| compound | symmetry | case | functional | remark | result |
|---|---|---|---|---|---|
| NiSi | Pnma | decohesion between adjacent (110) planes, MnP type, b < a < c, corrugated cleavage with the two halves interlocking by 0.40 Å, Si-terminated on both sides | r²SCAN | not checked against measurements; this cut was chosen for its relaxed work, and a flat one may break fewer bonds | rigid work of separation (both faces together, unrelaxed) 4.67 J/m²; peak traction (in rigid separation) 28.8 GPa; opening at the peak traction 0.6 Å; rigid work of separation per broken bond 0.55 eV |
| Bi₂O₂Se | I4/mmm | decohesion between adjacent (001) planes, anti-ThCr2Si2-type structure, cut between atomic planes 1.81 Å apart, with Se outermost on one side and Bi on the other | r2SCAN+rVV10 on r2SCAN geometries | not checked against measurements; may depend on the slab's thickness | rigid work of separation (both faces together, unrelaxed) 3.46 J/m² |
| Mo2C | Pbcn | cleavage on the (001) plane, ζ-Fe2N-type structure, axes a < c < b, a cut that shares one atomic plane's atoms between the two sides, with C outermost on both sides | r²SCAN | not checked against measurements; this cut was chosen for its relaxed work, and a flat one may break fewer bonds | rigid work of separation (both faces together, unrelaxed) 7.44 J/m²; peak traction (in rigid separation) 50.6 GPa; opening at the peak traction 0.6 Å; rigid work of separation per broken bond 2.21 eV |
| the fcc Ir(111) / about 10 Å of melt-quenched Ti3SiN4 / fcc Ir(111) junction | - | the lowest in energy of 3 small samples, listed from the bottom up, close-packed rows parallel, the two leads aligned | GGA-PBEsol | the same calculation in r2SCAN missed its lab check; a learned potential made the glass; the film has at least partly crystallized | rigid work of separation (at the weakest rigid cut) 4.32 J/m²; relaxed work of separation (at the weakest rigid cut) 4.15 J/m²; rigid work of separation (between the lower Ir and the Ti3SiN4) 5.46 J/m²; rigid work of separation (between the Ti3SiN4 and the upper Ir) 4.67 J/m² |